## H-terminated Si(100)-(2×1) (one H per dimer atom), O atom (in C2HF3O2; bonded to C, and to Si of the surface) of reacted CF3COOH (inserted into a surface Si-Si bond), adsorbed at an areal density of 0.85/nm²
PBEsol ΔSCF on r²SCAN+rVV10 geometries results
remark: not checked against measurements; other products may be lower
chemical shift ΔE_b of the oxygen 1s binding energy relative to oxygen bonded to carbon in CF3COOH vapour: -2.68 eV

## HfO2 (polar orthorhombic, Pca2_1) co-doped with Al on 6.25% and Ti on 3.12% of cation sites, with charge-compensating vacancies on 1.56% of the O sublattice, zero stress, one Hf29Al2TiO63 SQS supercell, coherent switching path through the t-phase
r²SCAN+rVV10 results
remark: the tetragonal structure is distorted
average anion displacement during polarization switching, measured against the cations: 0.482 Å
mean effective charge of an anion over its switching displacement: -1.96 e

## wurtzite BeO, point defect H_i, charge state -1
DFT (r2SCAN) results
mean Bader charge on 3 Be atoms at 1.4 Å from the defect centre: 1.72 e
mean Bader charge on 6 O atoms at 2.0 Å from the defect centre: -1.72 e
mean Bader charge on 3 Be atoms at 2.3 Å from the defect centre: 1.72 e
mean Bader charge on 4 Be atoms at 3.2 Å from the defect centre: 1.72 e
mean Bader charge on 3 O atoms at 3.3 Å from the defect centre: -1.72 e

## InF3(01-12) slab, reaction In* + 3 F* + 2 HCOOH(g) → In vacancy + InF(HCOO)2(g) + 2 HF(g) at a top In atom (originally bonded to 6 F), surface area of 1.17 nm² per cell
HSE06-D3(BJ)//r²SCAN+rVV10 results
remark: r2SCAN+rVV10 missed its lab check on which materials etch
ΔE_overall per atom removed: 3.82 eV

## interstitial F in amorphous InGaZnO4 (cooled at 3 K/ps), at a site where it rests at charge -1 as a fluoride ion, with F bonded to Ga at 1.99 Å, In at 2.19 Å, Fermi level at the conduction band minimum, against ½F2
DD-PBE0 results
remark: a learned potential made the glass; not checked against measurements; one site in one model
E^f (q = -1): -3.95 eV

## 3-layer MoSe2 nanosheet with mirror-symmetric AbA–BcB–AbA stacking, stacking listed bottom to top, anions in uppercase, symmetric dual-gate doping, electronic temperature 300 K, fixed atomic positions, step = top minus bottom vacuum potential, both extrapolated to the midplane between the outermost atoms
rev-vdW-DF2 results
remark: the same calculation in r2SCAN+rVV10 missed its lab check
Δφ (3×10¹³ electrons/cm²): 0.0 mV

## monoclinic HfO2 (P21/c), Si on Hf's site next to interstitial O, charge -2, at a 3-fold site of O, C1 symmetry, local vibrational mode: the 3rd highest of 3
RPBE at r²SCAN's lattice results
remark: its lab check passed, but had no case like this; may lie within the host's longitudinal optical band
vibrational frequency in the harmonic approximation: 826 cm⁻¹

## rutile-type TiO2 with 1 Si substituted for Ti per 8 formula units, coherent (110) epilayer on MoO2 substrate, SG Cm
r²SCAN+rVV10 results
remark: not checked against measurements; for one orientation of the dopants
CN_eff(Si): 5
maximum displacement of silicon atoms from their ideal sites: 0.35 Å
maximum displacement of oxygen atoms from their ideal sites: 0.17 Å

## (111) interface with fcc Rh below and fcc Ir above, the lowest in energy of 3 small samples, listed from the bottom up, strained by up to 0.6%, close-packed rows parallel, with about 50% of the atoms exchanged at random between the two interfacial planes
RPBE results
remark: the same calculation in r2SCAN missed its lab check; the mixing is imposed, and needn't be stable
W_ad (Ir on Rh, demixing energy included): 4.05 J/m²

## HfF + Cl⁺ + 2e⁻ channel in the electron ionization of gas-phase HfFCl
B2GP-PLYP-D3(BJ)//ωB97X-D3(BJ) results
remark: not checked against measurements
E_th (thermochemical, 0 K): 17.94 eV

## pair of neutral Ta and Re atoms in vacuum, zero of energy at infinitely separated atoms, lowest electronic state obtained
scalar-relativistic Hartree-Fock results
remark: not checked against measurements; lacks spin-orbit coupling, which matters here
interatomic potential energy U(r) at r = 1.1 Å: 161.1 eV
interatomic potential energy U(r) at r = 1.2 Å: 97.38 eV
interatomic potential energy U(r) at r = 1.3 Å: 58.68 eV
interatomic potential energy U(r) at r = 1.4 Å: 35.12 eV
interatomic potential energy U(r) at r = 1.5 Å: 21.01 eV
interatomic potential energy U(r) at r = 1.6 Å: 12.78 eV

## the reaction C2H4* → 2 CH2* on Co(0001)
r²SCAN+rVV10//rev-vdW-DF2 results
remark: not checked against measurements
energy change of the surface reaction, each species adsorbed on its own: 0.84 eV

## β-Si3N4(0001) slab carrying 6.0 NH2 and 6.0 NH per square nanometer, recoil ejection of NH2 from the surface, whole NH2 group kicked along the outward surface normal, 1 N–Si bond to the surface, group's N atom 0.86 Å below the topmost atom, 1.50 nm² cell, 0 K
r²SCAN molecular dynamics results
remark: not checked against measurements; the threshold for a recoil of one of its atoms alone could be quite different
minimum recoil kinetic energy needed to escape the surface: 5.43 eV
E_th(recoil)/E_removal(frozen atoms): 1.13

## F_Se in free-standing monolayer 1T-SnSe2
r²SCAN+rVV10 results
remark: depends on the cell's size; a lower bound, as the guest's own compounds aren't counted; not checked against measurements
formation energy of the neutral defect under Sn-rich conditions, with μ_F referenced to F2 gas: -3.03 eV
formation energy of the neutral defect under Se-rich conditions, with μ_F referenced to F2 gas: -2.47 eV

## the gas-phase silylation Al(CH3)3 + SiHCl3 → Al(SiCl3)(CH3)2 + CH4
CCSD(T)//ωB97X-D3(BJ) results
remark: not checked against measurements
enthalpy change of the reaction at 298 K: -14.2 kJ/mol

## B19 MoIr, (111)-oriented single crystal, current direction [1-10], completely diffuse boundary scattering at the surfaces
r²SCAN + a Boltzmann size-effect model results
remark: not checked against measurements; its bulk resistivity comes from a calculation that missed its lab check; the phonons aren't converged
thin-film resistivity at 295 K and 5 nm thickness: 18.5 uOhm cm
thin-film resistivity at 295 K and 10 nm thickness: 14.8 uOhm cm
thin-film resistivity at 295 K and 20 nm thickness: 12.9 uOhm cm

## Mo(CO)6 adsorbed on NH-precovered Mo(110) with 9.1 NH per nm², in-plane cell area 1.75 nm²
rev-vdW-DF2 results
shortest bond from adsorbate Mo to surface Mo: 2.91 Å
minimum adsorbate–surface C–Mo distance: 2.06 Å
minimum adsorbate–surface O–Mo distance: 2.10 Å
r_max(Mo–C), adsorbate-internal bonds: 2.20 Å
r_max(C–O), adsorbate-internal bonds: 1.36 Å

## gas-phase ion-pair formation e⁻ + ZrCl4(SMe2) → ZrCl3(SMe2)⁺ + Cl⁻ + e⁻
r²SCAN-D4//ωB97X-D3(BJ) results
remark: not checked against measurements
E_th (thermochemical, 0 K): 7.24 eV

## one H2O molecule on free-standing pristine monolayer InSe
rev-vdW-DF2 on r²SCAN+rVV10 geometries results
remark: r2SCAN+rVV10 missed its lab check on the few such cases measured
adsorption energy at the physisorption minimum (negative for binding): -0.134 eV

## RuCp2 adsorbed on Si0.5Ge0.5(100), with OH on each dimer's Si and H on its Ge, on alternate sides of the row, undissociated, 0.82 molecules/nm²
r²SCAN+rVV10 results
remark: not checked against measurements; one random arrangement of the alloy
ΔE_ads (negative means binding): -0.85 eV

## bare W(100), one impact of a neutral 15 eV He atom, incident along the normal, on a line that passes 1.16 Å from W at the top and 1.63 Å from W at the top, slab at 0 K, depths below the host's highest atom, negative above it
r²SCAN molecular dynamics results
remark: one trajectory, not a mean
projectile depth in the 18.7 fs snapshot: 0.37 Å
projectile depth in the 23.7 fs snapshot: 0.65 Å
projectile depth in the 26.7 fs snapshot: 0.57 Å
projectile depth in the 30.2 fs snapshot: 0.64 Å
projectile depth in the 43 fs snapshot: -0.49 Å
projectile depth in the 52.6 fs snapshot: -2.23 Å

## the gas-phase dissociative ionization e⁻ + Zn(nBu) → Zn⁺ + nBu + 2 e⁻
B2GP-PLYP-D3(BJ)//ωB97X-D3(BJ) results
remark: not checked against measurements
E_th (thermochemical, 0 K): 9.74 eV

## gas-phase dissociation Pt(PMe3) → Pt + PMe3
r²SCAN-D4//ωB97X-D3(BJ) results
remark: not checked against measurements; includes a large, rough spin-orbit shift; a ground state's spin is unsure
bond dissociation energy at 0 K: 3.51 eV

## Cl-covered Ge(111), reaction SiH2Cl2(g) + Cl* → H* + SiHCl3(g) (exchange with a surface group; the two bonds swap partners) at a surface Ge atom, 1.25 nm² cell
RPBE//r²SCAN+rVV10 results
remark: not checked against measurements
adsorption energy of the reactant before it reacts (negative values mean binding): 0.14 eV
reaction energy with both reactants and products at infinite separation: -0.45 eV
energy change from separated reactants to products still adsorbed on the surface: -0.28 eV
desorption energy of the gaseous product: -0.17 eV